Calculated properties

formula	space group	functional	remark	electron effective mass [electron masses]
tetragonal AgLuOSe	No. 129	r²SCAN	-	0.20
Ti2Ru3P2	R3m	r²SCAN	-	0.74
ScNbO4	C2/c	PBEsol	-	1.40
tetragonal ZrGeO4	No. 141	LAK	-	0.71
trigonal Ag2KRbSe2	No. 164	LDA	doubtful: the gap is so narrow that the bands may be inverted	0.04
CaMgK2I6	Pm	mBJ	-	0.65
orthorhombic ordered Mg0.5Zn0.5Se	No. 33	AK13	-	0.32
orthorhombic NbAlO4	No. 30	r²SCAN	doubtful	3.25
tetragonal ScLiK2I6	No. 87	r²SCAN	doubtful	2.14
tetragonal BeSiBi2	No. 122	HSE06	-	0.15
trigonal PbRbSbCl6	No. 149	mBJ	-	1.47
triclinic Ra2Ba4As3I3	No. 2	SOGGA	doubtful	0.42